Al2AsBi (P3m1) by LDA+SOC => frequency of the lowest Γ-point optical mode (negative values denote imaginary frequencies) 41.85 1/cm
WNb2 (P-3m1) by LDA => frequency of the lowest Γ-point optical mode (negative values denote imaginary frequencies) 149.3 1/cm
HfNb₅N₆ (C2/m, No. 12) by SevenNet-0 (machine-learned potential) => frequency of the lowest Γ-point optical mode (negative values denote imaginary frequencies) 74.03 1/cm
MoCoSi (P6̄2m, No. 189) by MACE-MPA-0 (machine-learned potential) => frequency of the lowest Γ-point optical mode (negative values denote imaginary frequencies) 107.6 1/cm
InGa₂Sb₃ (I4̄m2, No. 119), +2.4% (100) biaxial strain, out-of-plane dimension fixed by r²SCAN => frequency of the lowest Γ-point optical mode (negative values denote imaginary frequencies) 44.75 1/cm
SnGe3 (P-3m1), -0.8% biaxial strain in the (0001) plane by LDA => frequency of the lowest Γ-point optical mode (negative values denote imaginary frequencies) 40.12 1/cm
Ti2W2NiCu3 (I4mm) by EAM (force field) (remark: doubtful: it relaxed to a cell whose proportions differ from the given one's by over 8%) => frequency of the lowest Γ-point optical mode (negative values denote imaginary frequencies) 101.2 1/cm
Zn2SeTe (R3m) by Stillinger-Weber (force field) => frequency of the lowest Γ-point optical mode (negative values denote imaginary frequencies) 76.18 1/cm
WCrAl₁₀ (P312, No. 149) by SevenNet-l3i5 (machine-learned potential) => frequency of the lowest Γ-point optical mode (negative values denote imaginary frequencies) 90.13 1/cm
GaSbN₂ (P3m1, No. 156), under 0.5 GPa by vdW-DF2 => frequency of the lowest Γ-point optical mode (negative values denote imaginary frequencies) 64.36 1/cm
Ni₄GeSi₃ (P2₁, No. 4) by MACE-MPA-0 (machine-learned potential) => frequency of the lowest Γ-point optical mode (negative values denote imaginary frequencies) 98.24 1/cm
SnSiGe₂ (P3m1, No. 156), +3% (0001) biaxial strain by GFN1-xTB (tight binding) => frequency of the lowest Γ-point optical mode (negative values denote imaginary frequencies) 44.86 1/cm